{"formula": "Sr₂SnO₄ (strontium orthostannate)", "sg": "Cmce", "case": "vanadium-on-Sr substitution, 8.33% V-doped", "xc": "DD-PBE0", "calculated gap between filled and empty levels [eV]": 3.139, "net spin moment of the cell [μB]": 3, "largest spin moment on one atom [μB]": 2.252}
{"formula": "Pt3AuZn4", "sg": "P4/mmm", "case": "(110) surface, 6.0 Å film", "xc": "GGA-PBEsol", "work function [eV]": 4.80}
{"formula": "(112̄0) SrCuP surface", "sg": "P6̄m2", "case": "slab thickness = 14.1 Å", "xc": "HSE", "remark": "doubtful", "calculated smallest direct gap [eV]": 0.436}
{"formula": "ordered W₀.₅Mo₄.₅Ge₃", "sg": "C2", "xc": "GGA-PBEsol", "density of states within about 0.4 eV of the Fermi level [states/eV per atom]": 0.681}
{"formula": "(112̄0) KClF₂ surface", "sg": "R3̄m", "case": "slab thickness = 13.0 Å", "xc": "PET-MAD-S 1.6+D3(BJ) (machine-learned potential)", "surface energy [J/m2]": 0.23}
{"formula": "GaSe₂", "sg": "P1̄", "xc": "rVV10", "remark": "doubtful: it relaxed to a cell whose proportions differ from the given one's by over 8%", "calculated smallest direct gap [eV]": 0.246}
{"formula": "Sn₂HfF₈", "case": "point defect Ga_{Sn} in a sheet, 1 out of 8", "xc": "HISS", "remark": "doubtful", "electron affinity [eV]": 2.88}
{"formula": "Al₅NP₃As", "sg": "Imm2", "xc": "GGA-PBEsol", "lowest optical phonon at the zone centre (negative if imaginary) [cm⁻¹]": 80.39}
{"formula": "Rb2SrSn2Se4", "sg": "C2/m", "case": "(100) surface, 7.9 Å film", "xc": "r²SCAN", "electron affinity [eV]": 3.05}
{"formula": "CaZnGe", "sg": "P63/mmc", "xc": "vdW-DF3-opt1", "density of states within about 0.2 eV of the Fermi level [states/eV per atom]": 0.250}
{"formula": "La2PtSe", "sg": "P63/mmc", "xc": "vdW-DF2", "remark": "doubtful: it includes the strain energy of another functional's geometry", "formation energy [eV/atom]": -1.65}
{"formula": "Cd6ZnS2Se5", "sg": "R3m", "xc": "r²SCAN", "lattice constant a [Å]": 4.232, "lattice constant c [Å]": 72.94}
{"formula": "InSnBr₃", "sg": "R3̄", "xc": "HLE17", "hole mass (harmonic mean over directions) [m_e]": 0.762}
{"formula": "ordered Ba₀.₂Ca₀.₈Pd", "sg": "P4/mmm", "case": "point defect Au_{Pd} (13-fold site), 1 out of 20", "xc": "r²SCAN", "substitution energy [eV]": -0.58}
{"formula": "Sr₉LaPd₄In₂", "sg": "P1", "case": "closely spaced impurity pair", "xc": "vdW-DF-cx", "remark": "doubtful: it includes the strain energy of another functional's geometry", "interaction energy of the pair (negative for attraction) [eV]": 0.046}
{"formula": "TaRu6Al5", "sg": "Cmmm", "case": "neutral Ru vacancy (next to 7 Al, 6 Ru and 1 Ta), 36-atom cell", "xc": "r2SCAN+SOC", "density of states within about 0.4 eV of the Fermi level [states/eV per atom]": 0.593}